Compound, Symmetry, System, Theory, Result
galena (PbS), -, Au_{Pb}, DD-RSH-CAM, distance between Au and its nearest neighbor S in the -1 charge state 2.34 Å; displacement of Au from the lattice site in charge state -1 1.35 Å
Ru, P63/mmc, "pair of carbon and oxygen interstitials, 96-site supercell, 4.14 Å apart, sharing no host neighbours, C beside 6 Ru, O beside 4 Ru", r²SCAN, excess relaxation volume of the pair over the two separated defects combined 0.0 Å3; maximum displacement d_max of the host atoms 0.39 Å; Bader charge on C -0.84 e; shortest C-Ru interatomic distance 1.99 Å; Bader charge on O -0.96 e; shortest O-Ru interatomic distance 1.88 Å